Calculated properties

With LDA, we obtain for quartz-type GeO$_{2}$ a lattice constant a of 4.889 Å and a lattice constant c of 5.626 Å. Experiment gives it a = 4.972, c = 5.648 Å (quartz type).
Calculations on Se substituting for Br (site 2 of 4) in HfZrBr8 in P2 (1 in 32) with PBE+D3(BJ) yield a lattice constant a of 6.538 Å, a lattice constant b of 7.805 Å, a lattice constant c of 6.688 Å, a mean distance from the doped site to its nearest neighbour of 2.508 Å and a change in volume per atom of -0.115 %.
Calculations on GaInAsSb in R3m with PBE yield a lattice constant a of 4.385 Å, a lattice constant c of 21.68 Å, a density of 5.259 g/cm³, a mean distance to the nearest neighbour of 2.655 Å and a shortest distance between two atoms of 2.630 Å.
Calculations on ordered Hf$_{0.75}$Ti$_{0.25}$C in R$\bar{3}$m with LDA yield a lattice constant a of 3.191 Å, a lattice constant c of 31.14 Å, a density of 11.45 g/cm³, a mean distance to the nearest neighbour of 2.245 Å and a shortest distance between two atoms of 2.199 Å.
With PBE, we obtain for MgCu2 in Fd-3m a lattice constant a of 7.050 Å. In experiments on it, a = 7.01 Å (MgCu2 type (C15)).
With rev-vdW-DF2, we obtain for In on the Cd site in H$_{2}$CdO$_{2}$ in P$\bar{3}$m1 (at a (0001) biaxial strain of +1% (ordered structure's axes), site fraction 1/6) a lattice constant a of 3.578 Å, a lattice constant c of 4.634 Å, a mean distance from the doped site to its 6 nearest neighbours of 2.235 Å and a change in volume per atom of 1.284 %.
Calculations on Cu on the Zn site in body-centered tetragonal ZnO (dopant: Cu, 25%) with PBEsol yield a lattice constant a of 5.565 Å, a lattice constant c of 3.169 Å, a mean distance from the doped site to its 4 nearest neighbours of 1.980 Å and a change in volume per atom of -0.608 %.
Calculations on In$_{3}$Al$_{2}$P$_{2}$As$_{3}$ in Cm with PBE yield a lattice constant a of 7.224 Å, a lattice constant b of 4.172 Å and a lattice constant c of 17.25 Å.
With PBE, we obtain for magnesium mercury zinc sulfide (MgHg$_{3}$Zn$_{2}$S$_{6}$) in P3m1 a lattice constant a of 4.064 Å and a lattice constant c of 20.10 Å.
With PBE, we obtain for LiBC$_{5}$ in Amm2 a lattice constant a of 3.848 Å, a lattice constant b of 7.639 Å, a lattice constant c of 4.425 Å, a density of 1.987 g/cm³, a mean distance to the nearest neighbour of 1.587 Å and a shortest distance between two atoms of 1.442 Å.
Calculations on tin zinc oxide (Sn$_{2}$ZnO$_{3}$) in P2$_{1}$/m with PBE+D3(BJ) yield a lattice constant a of 6.048 Å, a lattice constant b of 4.053 Å, a lattice constant c of 8.538 Å, a density of 5.603 g/cm³, a mean distance to the nearest neighbour of 2.082 Å and a β of the conventional cell of 96.50 °.
With r²SCAN, we obtain for Mo on the Hf site in HfZr$_{3}$CN$_{3}$ in Pmmm (1 out of 4) a lattice constant a of 3.245 Å, a lattice constant b of 4.589 Å, a lattice constant c of 6.506 Å, a mean distance from the doped site to its 6 nearest neighbours of 2.335 Å and a change in volume per atom of -0.805 %.